When Mo((CH3)3CN)2Cl2* → Mo((CH3)3CN)2Cl* + Cl* on Mo(110) with 14.3 Zn nm⁻² preadsorbed (periodic surface cell of 1.75 square nanometres) is calculated with optB88-vdW//rev-vdW-DF2 (remark: the same calculation in rev-vdW-DF2 missed its lab check on clean surfaces' barriers; an adsorbed state may be short-lived), the activation energy from the adsorbed reactant is 0.00 eV. We ran optB88-vdW//rev-vdW-DF2 on the reaction Ru(Me-amd)2(CO)2* → Ru(Me-amd)(CO)2* + Me-amd* on Ru(0001) precovered with 1.9 Me-amd per nm² (1.59 nm² cell, Me-amd: N,N'-dimethylacetamidinate) (remark: the same calculation in rev-vdW-DF2 missed its lab check on clean surfaces' barriers) and found that its activation energy from the adsorbed reactant is 0.47 eV and its transition-state energy referenced to the vapor-phase reactant is -3.13 eV. We ran rev-vdW-DF2 on the reaction IrCp(CO)2* → Ir(cyclo[CCHCHCHCH])(CO)2* + H* on Ir(111) precovered with 5.6 CO per nm² (periodic surface cell of 1.61 square nanometres) (remark: this method missed its lab check on clean surfaces' barriers; an adsorbate's ring lies on the surface, and has nearly left its metal) and found that its activation energy from the adsorbed reactant is 0.64 eV. We ran RPBE//rev-vdW-DF2 on the reaction Rh(cod)(Cp)* → Rh(Cp)* + cod* on Rh(211) precovered with 1.1 (Cp) per nm² (1.78 nm² cell, cod: 1,5-cyclooctadiene) (remark: an adsorbate's ring lies on the surface, and has nearly left its metal; DFT didn't follow the whole path; the reactant is unbound in this method, so this means little) and found that its activation energy from the adsorbed reactant is 0.14 eV. We ran r2SCAN+rVV10//rev-vdW-DF2 on the reaction Ni(CH2CHCH2)(Cp)* → Ni(cyclo[CCHCHCHCH])(CH2CHCH2)* + H* on Al/Ni-terminated NiAl(110) precovered with 4.3 C2H5 per nm² (periodic surface cell of 0.94 square nanometres) (remark: the same calculation in rev-vdW-DF2 missed its lab check on clean surfaces' barriers; the layer rearranges into a higher form than its reference, and a lower one may exist) and found that its activation energy from the adsorbed reactant is 0.89 eV, its transition-state energy referenced to the vapor-phase reactant is 0.23 eV and its ΔΔE_TS (covered − clean, each vs. gas phase) is 0.21 eV.